DFT results

La3Ga6Si5Ge (R3, #146)
functional: r2SCAN+D3(BJ)+SOC
remark: doubtful: it includes the strain energy of another functional's geometry
E_form: -0.4 eV atom⁻¹

trirutile WV2O6
functional: PBEsol
E_form: -2.3 eV atom⁻¹

Fe2Co3 (R-3m)
functional: PET-OMat-S (machine-learned potential)
remark: not the ground state
E_form: 0.1 eV atom⁻¹

FePt4Pd4 (I4/mmm, #139)
functional: r2SCAN
E_form: -0.2 eV atom⁻¹